With r2SCAN meta-GGA, we obtain for Cu2B2SeS3 [C2, #5] a max. longitudinal piezo coefficient e of 0.13 C m⁻², a maximum longitudinal piezoelectric coefficient d_33* of 0.8 pC/N, a max. piezo charge constant d (shear mode) of 2.4 pC/N, an abs(d_h) of 0.2 pC/N, a highest longitudinal piezoelectric coefficient g of 9.1 mV m/N and a maximum k_t² of 0.1 %.
With r2SCAN meta-GGA, we obtain for Cu2MnGeS4 [I-42m, #121] (absolute temperature 300 K) a frequency below which phonons contribute 50% of κ_L in 100 nm grains of 52 cm⁻¹ and a frequency below which phonons contribute 90% of κ_L in 100 nm grains of 115 cm⁻¹.
With r2SCAN meta-GGA, we obtain for LaRh3Ga2 [P6/mmm, #191] a percent change in lattice parameter a per 1% change in volume of 0.39 and a percentage lattice strain Δc/c at 1% volume dilatation of 0.22.
Calculations on Mg6GeO8 [Fm-3m, #225] (absolute temperature 600 K) with r2SCAN meta-GGA yield a κ_L of 7.1 W m⁻¹ K⁻¹, an isotopically pure κ_ph of 7.2 W m⁻¹ K⁻¹, a lattice thermal conductivity κ_L for 100 nm grains of 5.5 W m⁻¹ K⁻¹, a phonon thermal diffusivity D_ph of 1.8 mm²/s, an isochoric heat capacity Cv of 3.86 MJ/(m³ K) and a mode-heat-capacity-weighted average anharmonic linewidth as a percentage of frequency of 2.7.
With HSE06 + spin-orbit coupling, we obtain for HfSe3 [P21/m] an undoped Seebeck coefficient along the best-conducting direction at 600 K of -736 μV/K, an undoped Seebeck coefficient along the best-conducting direction at 900 K of -572 μV/K, a zero-doping Seebeck coefficient at 600 K in the second most conductive principal direction of 761 μV/K, a zero-doping Seebeck coefficient at 900 K in the second most conductive principal direction of 559 μV/K, a Seebeck coefficient α without doping (third most conductive axis, T = 600 K) of 55 μV/K and a Seebeck coefficient α without doping (third most conductive axis, T = 900 K) of 115 μV/K.
Calculations on ScCr6Ge6 [Amm2, #38] with r2SCAN meta-GGA yield a s11(0 K) of 4.10 1/TPa, a s22(0 K) of 6.58 1/TPa, a s33(0 K) of 6.04 1/TPa, a s12(0 K) of -0.87 1/TPa, a s13(0 K) of -0.97 1/TPa and a s23(0 K) of -0.47 1/TPa.
Calculations on YAuTe2 [Cm, #8] with r2SCAN and r2SCAN+rVV10 yield a static k value of 18.1.
With r2SCAN+rVV10 and r2SCAN, we obtain for ordered Ga0.875Al0.125Sb [F-43m, #216] an elastic stiffness constant C11 of 88.5 GPa, an elastic stiffness constant C12 of 40.2 GPa and an elastic stiffness constant C44 of 43.7 GPa.
Calculations on La3FeO7 [Cmcm, #63] with r2SCAN+U yield an rms displacement of La along the a axis at 298 K of 0.077 Å, a root mean square displacement (RMSD) of La along the crystallographic b axis at 298 K of 0.112 Å, a √⟨u_c²⟩ of La at 298 K of 0.078 Å, an rms displacement of Fe along the a axis at 298 K of 0.067 Å, a root mean square displacement (RMSD) of Fe along the crystallographic b axis at 298 K of 0.073 Å and a √⟨u_c²⟩ of Fe at 298 K of 0.069 Å.
Calculations on Mg2ZnTe3 [Cc] with r2SCAN+rVV10 and r2SCAN yield a frequency of the strongest Raman-active phonon of 59 cm⁻¹, an area % of the strongest Raman peak of 17, a scattering efficiency of the strongest Raman line of 20 ×10⁻⁹ per cm per sr, a total Raman efficiency S_tot of 120 ×10⁻⁹ per cm per sr and an orientationally averaged clamped-ion permittivity of 5.76.
Calculations on CB electrons in BaThBr6 [Pmma, #51] with HSE06 + spin-orbit coupling yield a Seebeck coefficient at 900 K and a carrier concentration of 1e+18 cm⁻³ of -731 μV/K, a Seebeck coefficient at 900 K and a carrier concentration of 1e+19 cm⁻³ of -533 μV/K, a Seebeck coefficient at 900 K and a carrier concentration of 1e+20 cm⁻³ of -336 μV/K and a Seebeck coefficient at 900 K and a carrier concentration of 1e+21 cm⁻³ of -146 μV/K.
Calculations on Ba4GeP4 [P-43n, #218] (absolute temperature 600 K) with r2SCAN+rVV10 yield a frequency below which phonons contribute 50% of κ_L in 100 nm grains of 30 cm⁻¹ and a frequency below which phonons contribute 90% of κ_L in 100 nm grains of 52 cm⁻¹.